Relaxed structures from a DFT study of O on Si's site at the perfect 60° dislocation in Si (Fd-3m)

They can include metastable forms and reference structures, such as a clean host or a free molecule. Learned potentials proposed many of the starting structures, and made any amorphous part.

The defect in the dipole's cell (OSi575, charge +2), relaxed in r2SCAN:
576
Lattice="18.2425 -18.9558 -1.0481 21.6862 18.9558 0.6063 0 0 15.3992" pbc="T T T"
Si 23.918 -0.366 -0.248
Si 22.129 -3.533 -0.058
Si 17.629 -2.756 -0.074
Si 19.82 -16.199 0.017
Si 22.105 -15.396 0.025
Si 20.063 -6.707 0.039
Si 22.278 -5.9 0.035
Si 15.476 -3.596 -0.003
Si 24.345 -2.701 -0.044
Si 15.473 -15.429 0.074
Si 15.634 -13.079 0.141
Si 22.277 -13.024 0.072
Si 24.55 -12.253 0.107
Si 17.842 -12.247 0.09
Si 17.895 -9.885 0.104
Si 24.604 -9.852 0.1
Si 20.108 -9.073 0.077
Si 13.501 -6.836 0.144
Si 26.864 -6.603 0.102
Si 15.644 -5.949 0.08
Si 11.299 -3.181 0.138
Si 29.133 -3.217 0.099
Si 13.539 -9.154 0.176
Si 26.858 -9.042 0.154
Si 29.112 -5.701 0.16
Si 11.341 -9.889 0.347
Si 10.892 -0.932 0.326
Si 31.58 -2.641 0.394
Si 9.131 -6.154 0.477
Si 38.797 -0.424 0.53
Si 6.918 -6.807 0.602
Si 9.146 -3.867 0.592
Si 32.37 -0.372 0.604
Si 34.589 0.398 0.584
Si 34.939 2.741 0.747
Si 5 -2.748 0.761
Si 30.794 3.853 0.936
Si 33.023 6.763 0.89
Si 5.436 -0.411 0.974
Si 7.709 0.313 1.039
Si 1.146 0.411 0.982
Si 30.807 6.131 1.018
Si 8.396 2.625 1.133
Si 28.604 9.84 1.13
Si 29.239 0.796 1.196
Si 28.68 3.037 1.26
Si 10.837 3.298 1.337
Si 10.838 5.753 1.29
Si 26.472 6.731 1.275
Si 13.086 9.071 1.308
Si 26.418 9.068 1.277
Si 24.31 13.059 1.348
Si 17.672 5.914 1.425
Si 24.292 5.947 1.386
Si 13.09 6.643 1.353
Si 19.884 6.71 1.422
Si 19.836 9.074 1.398
Si 15.344 9.864 1.373
Si 22.048 9.878 1.371
Si 22.101 12.238 1.399
Si 15.395 12.258 1.379
Si 17.669 13.021 1.419
Si 24.468 15.413 1.428
Si 15.616 2.73 1.485
Si 22.3 2.749 1.525
Si 17.827 3.548 1.502
Si 24.439 3.607 1.477
Si 17.84 15.389 1.478
Si 20.124 16.189 1.485
Si 16.114 0.393 1.65
Si 13.974 -0.452 1.666
Si 20.573 -0.402 1.691
Si 27.258 -0.294 1.683
Si 22.765 0.415 1.675
Si 20.956 -2.75 1.847
Si 18.766 -3.557 1.864
Si 25.558 -3.489 1.915
Si 14.376 -2.803 1.915
Si 16.515 -16.236 1.983
Si 18.752 -15.399 1.953
Si 18.929 -13.037 2.007
Si 21.168 -12.232 1.997
Si 21.224 -9.862 2.002
Si 16.802 -9.093 2.035
Si 23.462 -9.069 2.015
Si 16.746 -6.738 2.006
Si 23.43 -6.688 1.972
Si 18.933 -5.919 1.957
Si 25.665 -5.871 2.007
Si 12.363 -3.909 2.046
Si 27.802 -2.609 1.972
Si 14.581 -12.259 2.075
Si 14.618 -9.923 2.099
Si 27.975 -9.901 2.1
Si 30.233 -6.592 2.121
Si 12.438 -6.191 2.12
Si 10.238 -9.169 2.308
Si 32.531 -5.889 2.26
Si 32.665 -3.511 2.318
Si 10.232 -6.869 2.369
Si 35.007 -2.768 2.371
Si 31.279 0.677 2.415
Si 5.872 -5.977 2.548
Si 8.13 -2.954 2.549
Si 35.55 -0.443 2.505
Si 37.799 0.377 2.489
Si 5.946 -3.649 2.655
Si 33.969 3.621 2.697
Si 10.845 -0.896 2.772
Si 31.774 2.938 2.795
Si 34.063 5.948 2.79
Si 2.191 -0.398 2.91
Si 4.477 0.406 2.941
Si 8.567 -0.669 2.959
Si 4.95 2.747 3
Si 29.718 6.824 2.984
Si 29.697 9.124 3.042
Si 7.296 3.473 3.06
Si 7.419 5.868 3.09
Si 27.569 5.988 3.204
Si 9.707 6.614 3.19
Si 11.962 9.923 3.21
Si 25.325 9.897 3.197
Si 12.142 2.63 3.316
Si 27.676 3.652 3.293
Si 14.279 5.883 3.298
Si 21.005 5.918 3.35
Si 16.515 6.693 3.337
Si 23.189 6.735 3.307
Si 16.48 9.073 3.307
Si 23.137 9.086 3.29
Si 18.719 9.86 3.322
Si 18.777 12.229 3.341
Si 25.357 12.232 3.25
Si 21.017 13.031 3.332
Si 18.985 2.75 3.447
Si 25.563 2.788 3.389
Si 14.388 3.499 3.373
Si 21.169 3.557 3.429
Si 21.197 15.392 3.401
Si 23.441 16.217 3.378
Si 12.689 0.311 3.495
Si 17.231 -0.417 3.61
Si 23.953 -0.387 3.632
Si 19.403 0.404 3.59
Si 26.131 0.485 3.615
Si 15.489 -3.598 3.841
Si 22.117 -3.547 3.796
Si 17.64 -2.761 3.779
Si 24.337 -2.735 3.811
Si 19.816 -16.198 3.872
Si 15.468 -15.434 3.92
Si 22.099 -15.393 3.877
Si 22.27 -13.025 3.922
Si 17.842 -12.252 3.941
Si 20.106 -9.081 3.926
Si 20.057 -6.713 3.888
Si 15.647 -5.954 3.935
Si 22.272 -5.915 3.885
Si 11.222 -2.996 3.852
Si 15.632 -13.078 3.984
Si 24.544 -12.259 3.957
Si 17.893 -9.889 3.955
Si 24.594 -9.865 3.951
Si 26.851 -9.065 4.008
Si 13.517 -6.874 4.048
Si 26.844 -6.64 3.959
Si 29.097 -5.754 4.024
Si 29.091 -3.307 3.969
Si 13.547 -9.184 4.055
Si 11.34 -9.909 4.203
Si 31.524 -2.655 4.218
Si 9.141 -6.099 4.319
Si 32.131 -0.337 4.324
Si 9.14 -3.801 4.419
Si 38.822 -0.433 4.404
Si 34.447 0.397 4.389
Si 6.927 -6.764 4.45
Si 5.023 -2.754 4.627
Si 34.931 2.729 4.59
Si 33.016 6.74 4.746
Si 1.142 0.413 4.837
Si 30.808 3.778 4.787
Si 5.532 -0.425 4.866
Si 30.803 6.074 4.873
Si 7.877 0.291 4.977
Si 8.428 2.63 4.994
Si 28.602 9.884 4.986
Si 10.843 5.759 5.144
Si 26.437 6.825 5.09
Si 26.402 9.14 5.108
Si 10.852 3.306 5.195
Si 24.296 5.939 5.22
Si 13.093 6.647 5.203
Si 13.086 9.074 5.158
Si 19.834 9.076 5.248
Si 15.347 9.857 5.228
Si 22.047 9.886 5.219
Si 15.4 12.245 5.237
Si 24.318 13.049 5.201
Si 15.6 2.729 5.33
Si 28.72 2.952 5.284
Si 17.815 3.543 5.348
Si 24.451 3.584 5.298
Si 17.666 5.912 5.274
Si 19.88 6.709 5.269
Si 22.1 12.245 5.25
Si 17.672 13.011 5.273
Si 17.849 15.376 5.337
Si 24.483 15.408 5.288
Si 20.129 16.182 5.34
Si 22.299 2.751 5.359
Si 13.843 -0.498 5.487
Si 20.557 -0.41 5.526
Si 16.012 0.38 5.479
Si 22.727 0.409 5.502
Si 27.252 -0.322 5.634
Si 18.761 -3.567 5.719
Si 20.948 -2.757 5.699
Si 16.501 -16.237 5.835
Si 18.744 -15.405 5.809
Si 23.419 -6.699 5.827
Si 18.935 -5.927 5.81
Si 12.292 -3.741 5.808
Si 25.543 -3.504 5.776
Si 14.38 -2.807 5.753
Si 27.791 -2.637 5.839
Si 18.922 -13.043 5.862
Si 14.591 -12.279 5.931
Si 21.163 -12.24 5.851
Si 21.217 -9.869 5.856
Si 16.803 -9.097 5.887
Si 23.456 -9.08 5.869
Si 16.75 -6.74 5.858
Si 12.391 -6.066 5.936
Si 25.654 -5.885 5.863
Si 14.63 -9.952 5.96
Si 27.974 -9.908 5.955
Si 30.231 -6.608 5.982
Si 10.241 -9.151 6.148
Si 32.524 -5.881 6.102
Si 32.648 -3.496 6.149
Si 10.225 -6.849 6.209
Si 34.992 -2.764 6.211
Si 35.478 -0.431 6.312
Si 37.755 0.379 6.322
Si 31.376 0.64 6.299
Si 5.888 -5.968 6.412
Si 8.192 -2.952 6.426
Si 29.093 0.868 6.393
Si 5.99 -3.637 6.523
Si 33.992 3.618 6.552
Si 34.071 5.943 6.644
Si 31.806 2.928 6.662
Si 2.167 -0.399 6.755
Si 4.436 0.415 6.758
Si 4.946 2.749 6.844
Si 29.708 6.836 6.819
Si 8.77 -0.725 6.918
Si 7.294 3.484 6.902
Si 7.416 5.872 6.937
Si 29.703 9.136 6.881
Si 27.499 6.159 7.031
Si 9.705 6.614 7.042
Si 27.569 3.879 7.076
Si 23.187 6.74 7.139
Si 23.138 9.09 7.132
Si 11.962 9.914 7.067
Si 25.331 9.894 7.067
Si 25.37 12.233 7.111
Si 12.145 2.599 7.176
Si 25.548 2.792 7.224
Si 14.386 3.49 7.228
Si 14.276 5.878 7.151
Si 21.004 5.917 7.195
Si 16.513 6.689 7.19
Si 16.479 9.069 7.162
Si 18.718 9.858 7.176
Si 18.774 12.227 7.199
Si 21.013 13.028 7.187
Si 23.429 16.215 7.224
Si 18.98 2.748 7.289
Si 21.164 3.556 7.266
Si 21.19 15.388 7.258
Si 17.214 -0.417 7.426
Si 12.753 0.284 7.418
Si 19.391 0.401 7.421
Si 23.811 -0.401 7.476
Si 25.95 0.442 7.45
Si 22.104 -3.556 7.649
Si 17.628 -2.759 7.625
Si 19.813 -16.204 7.726
Si 22.1 -15.402 7.73
Si 20.049 -6.721 7.744
Si 22.262 -5.922 7.739
Si 15.475 -3.598 7.697
Si 24.313 -2.735 7.661
Si 15.461 -15.442 7.783
Si 15.626 -13.09 7.847
Si 22.271 -13.032 7.775
Si 17.834 -12.256 7.795
Si 24.545 -12.265 7.811
Si 17.887 -9.894 7.809
Si 24.594 -9.869 7.804
Si 20.099 -9.086 7.78
Si 13.5 -6.839 7.845
Si 26.843 -6.639 7.813
Si 15.644 -5.952 7.781
Si 29.091 -3.298 7.828
Si 11.301 -3.179 7.839
Si 13.538 -9.158 7.877
Si 26.85 -9.065 7.862
Si 29.096 -5.749 7.88
Si 11.338 -9.893 8.048
Si 10.895 -0.93 8.026
Si 31.534 -2.651 8.066
Si 9.132 -6.149 8.183
Si 32.205 -0.351 8.225
Si 6.919 -6.801 8.31
Si 9.148 -3.863 8.295
Si 38.769 -0.422 8.263
Si 34.477 0.384 8.266
Si 5.001 -2.749 8.463
Si 34.925 2.717 8.453
Si 30.782 3.824 8.614
Si 33.017 6.757 8.588
Si 5.44 -0.412 8.676
Si 7.713 0.313 8.741
Si 1.129 0.407 8.7
Si 30.802 6.107 8.71
Si 29.021 0.914 8.841
Si 8.397 2.626 8.834
Si 28.6 9.846 8.844
Si 28.612 3.162 8.992
Si 10.838 3.298 9.038
Si 10.838 5.754 8.992
Si 26.426 6.806 9.003
Si 13.085 9.072 9.014
Si 26.396 9.123 8.995
Si 24.313 13.053 9.049
Si 24.413 3.615 9.109
Si 17.672 5.913 9.124
Si 24.271 5.956 9.063
Si 13.091 6.644 9.055
Si 19.885 6.708 9.118
Si 19.837 9.073 9.098
Si 15.343 9.866 9.079
Si 22.049 9.876 9.069
Si 22.102 12.236 9.099
Si 15.391 12.262 9.089
Si 17.666 13.024 9.126
Si 24.471 15.408 9.129
Si 15.615 2.728 9.184
Si 22.276 2.753 9.205
Si 17.825 3.546 9.2
Si 17.831 15.394 9.191
Si 20.116 16.189 9.193
Si 16.116 0.391 9.348
Si 13.976 -0.454 9.366
Si 20.517 -0.411 9.394
Si 27.145 -0.283 9.405
Si 22.686 0.413 9.38
Si 18.755 -3.567 9.568
Si 25.543 -3.483 9.623
Si 14.375 -2.807 9.616
Si 20.942 -2.755 9.552
Si 16.496 -16.242 9.694
Si 18.739 -15.405 9.659
Si 18.923 -13.042 9.711
Si 21.163 -12.236 9.699
Si 21.221 -9.866 9.705
Si 16.789 -9.105 9.739
Si 23.459 -9.072 9.718
Si 16.737 -6.749 9.709
Si 23.424 -6.69 9.677
Si 18.924 -5.928 9.662
Si 25.657 -5.868 9.712
Si 12.362 -3.914 9.746
Si 27.78 -2.587 9.68
Si 14.557 -12.277 9.777
Si 14.603 -9.94 9.802
Si 27.974 -9.904 9.808
Si 30.228 -6.595 9.839
Si 12.434 -6.198 9.821
Si 10.231 -9.181 10.008
Si 32.518 -5.867 9.962
Si 32.632 -3.477 10.015
Si 31.104 0.666 10.037
Si 10.23 -6.879 10.071
Si 34.974 -2.755 10.075
Si 35.406 -0.415 10.233
Si 37.708 0.38 10.206
Si 5.871 -5.974 10.254
Si 8.132 -2.952 10.251
Si 5.947 -3.647 10.358
Si 33.919 3.589 10.39
Si 10.85 -0.897 10.473
Si 31.717 2.88 10.483
Si 34.035 5.916 10.487
Si 2.195 -0.402 10.613
Si 4.48 0.406 10.643
Si 8.572 -0.668 10.66
Si 4.952 2.746 10.702
Si 29.706 6.789 10.685
Si 29.698 9.097 10.746
Si 7.298 3.473 10.762
Si 7.419 5.867 10.793
Si 27.527 6.041 10.915
Si 9.707 6.613 10.895
Si 11.962 9.921 10.92
Si 25.316 9.912 10.924
Si 12.145 2.629 11.017
Si 25.492 2.843 11.032
Si 27.606 3.721 11.007
Si 14.282 5.882 10.999
Si 16.518 6.692 11.038
Si 23.183 6.73 11.004
Si 16.482 9.072 11.009
Si 23.134 9.082 10.99
Si 18.722 9.858 11.024
Si 18.778 12.227 11.043
Si 25.353 12.242 10.964
Si 21.019 13.027 11.034
Si 18.981 2.747 11.147
Si 14.392 3.498 11.075
Si 21.165 3.559 11.124
Si 20.999 5.917 11.051
Si 21.198 15.388 11.102
Si 23.443 16.213 11.079
Si 12.693 0.31 11.196
Si 17.218 -0.424 11.318
Si 23.87 -0.371 11.325
Si 19.386 0.4 11.305
Si 25.996 0.55 11.274
Si 15.479 -3.614 11.543
Si 22.119 -3.537 11.5
Si 17.63 -2.77 11.482
Si 24.331 -2.698 11.512
Si 19.818 -16.197 11.57
Si 15.436 -15.439 11.622
Si 22.1 -15.39 11.576
Si 22.273 -13.021 11.623
Si 17.833 -12.255 11.641
Si 20.104 -9.078 11.628
Si 20.059 -6.711 11.592
Si 15.628 -5.975 11.637
Si 22.274 -5.903 11.588
Si 11.223 -2.998 11.552
Si 15.619 -13.084 11.685
Si 24.545 -12.253 11.658
Si 17.891 -9.891 11.657
Si 24.598 -9.856 11.653
Si 26.85 -9.051 11.713
Si 13.496 -6.907 11.749
Si 26.847 -6.62 11.662
Si 29.087 -5.728 11.733
Si 29.085 -3.267 11.672
Si 13.508 -9.228 11.755
Si 11.296 -9.983 11.9
Si 31.482 -2.627 11.924
Si 9.14 -6.103 12.018
Si 6.927 -6.772 12.15
Si 9.14 -3.804 12.119
Si 38.803 -0.43 12.086
Si 31.819 -0.262 12.127
Si 34.261 0.423 12.142
Si 5.024 -2.751 12.327
Si 34.884 2.727 12.295
Si 32.935 6.642 12.442
Si 1.131 0.415 12.527
Si 30.624 3.539 12.484
Si 5.54 -0.424 12.564
Si 30.713 5.899 12.563
Si 7.882 0.292 12.676
Si 8.431 2.631 12.695
Si 28.602 9.875 12.684
Si 28.5 2.55 12.844
Si 10.845 5.758 12.845
Si 26.434 6.82 12.826
Si 26.402 9.137 12.83
Si 10.854 3.305 12.896
Si 24.287 5.945 12.926
Si 13.095 6.645 12.904
Si 13.088 9.071 12.861
Si 15.346 9.863 12.925
Si 22.049 9.877 12.923
Si 15.397 12.256 12.932
Si 24.317 13.052 12.911
Si 15.604 2.727 13.033
Si 24.437 3.596 12.996
Si 17.668 5.909 12.977
Si 19.882 6.706 12.975
Si 19.836 9.072 12.95
Si 22.103 12.238 12.951
Si 17.671 13.016 12.97
Si 17.84 15.383 13.029
Si 24.484 15.41 12.991
Si 20.122 16.183 13.034
Si 22.29 2.761 13.061
Si 17.822 3.54 13.053
Si 13.841 -0.502 13.19
Si 20.553 -0.406 13.243
Si 27.4 0.197 13.172
Si 16.009 0.377 13.187
Si 22.718 0.423 13.222
Si 18.761 -3.566 13.421
Si 20.947 -2.752 13.402
Si 16.501 -16.231 13.525
Si 18.746 -15.397 13.501
Si 21.174 -12.22 13.549
Si 23.464 -6.633 13.525
Si 18.932 -5.926 13.509
Si 12.288 -3.75 13.507
Si 25.633 -3.33 13.464
Si 14.375 -2.813 13.453
Si 27.907 -2.311 13.499
Si 18.931 -13.032 13.557
Si 14.573 -12.288 13.628
Si 21.238 -9.842 13.554
Si 16.795 -9.101 13.585
Si 23.482 -9.033 13.567
Si 16.747 -6.744 13.557
Si 12.384 -6.077 13.634
Si 25.712 -5.769 13.558
Si 14.62 -9.961 13.658
Si 27.977 -9.901 13.653
Si 30.234 -6.596 13.676
Si 10.231 -9.174 13.842
Si 32.525 -5.866 13.797
Si 32.645 -3.476 13.843
Si 10.219 -6.867 13.904
Si 34.991 -2.756 13.905
Si 35.457 -0.417 13.982
Si 37.747 0.385 14.002
Si 5.888 -5.968 14.108
Si 8.192 -2.953 14.124
Si 5.99 -3.637 14.221
Si 31.209 0.64 14.306
Si 33.943 3.602 14.253
Si 34.048 5.927 14.342
Si 2.172 -0.396 14.438
Si 31.742 2.921 14.389
Si 4.44 0.417 14.45
Si 4.95 2.751 14.541
Si 29.707 6.793 14.501
Si 8.769 -0.726 14.617
Si 7.296 3.487 14.6
Si 7.419 5.876 14.636
Si 29.697 9.101 14.569
Si 27.616 3.69 14.716
Si 27.541 6.012 14.698
Si 9.707 6.618 14.74
Si 23.142 9.083 14.841
Si 11.965 9.922 14.764
Si 25.334 9.891 14.78
Si 25.37 12.231 14.818
Si 12.146 2.597 14.876
Si 14.387 3.488 14.929
Si 14.278 5.875 14.851
Si 21.009 5.917 14.904
Si 16.513 6.688 14.889
Si 23.195 6.731 14.857
Si 16.479 9.069 14.858
Si 18.718 9.857 14.874
Si 18.774 12.225 14.892
Si 21.013 13.026 14.883
Si 21.19 15.387 14.949
Si 23.428 16.22 14.921
O 29.674 0.453 14.992
Si 18.991 2.75 14.998
Si 25.513 2.831 14.96
Si 21.177 3.557 14.982
Si 17.22 -0.414 15.134
Si 12.75 0.282 15.118
Si 19.399 0.403 15.136
Si 26.069 0.532 15.117
